DFT results

The 119Sn Mössbauer spectrum of Cu4GaSn (space group Cmcm) was studied in r²SCAN, where its isomer shift (IS) at the Sn site relative to CaSnO3 or SnO2 equals 1.98 mm/s, its tin quadrupole splitting Δ equals 1.22 mm/s, its electric field gradient V_zz at Sn equals -14.7 ×10²¹ V/m² and its quadrupole asymmetry parameter for tin equals 0.15. Within r²SCAN, Sn-119 Mossbauer data on Mg2In3Sn (space group No. 69) is found to have an isomer shift (IS) at the Sn site relative to CaSnO3 or SnO2 of 2.38 mm/s, a tin quadrupole splitting Δ of 0.29 mm/s, an electric field gradient V_zz at Sn of -3.19 ×10²¹ V/m² and a quadrupole asymmetry parameter for tin of 0.79. Sn-119 Mossbauer data on La3SnC (space group No. 2) was studied in r²SCAN, where its isomer shift (IS) at the Sn site relative to CaSnO3 or SnO2 equals 1.86 mm/s, its tin quadrupole splitting Δ equals 0.69 mm/s, its electric field gradient V_zz at Sn equals -7.81 ×10²¹ V/m² and its quadrupole asymmetry parameter for tin equals 0.68. Within r²SCAN, Sn-119 Mossbauer data on Mg2Pd4GaSn (space group No. 166) is found to have an isomer shift (IS) at the Sn site relative to CaSnO3 or SnO2 of 1.40 mm/s, a tin quadrupole splitting Δ of 0.07 mm/s, an electric field gradient V_zz at Sn of -0.79 ×10²¹ V/m² and a quadrupole asymmetry parameter for tin of 0.00.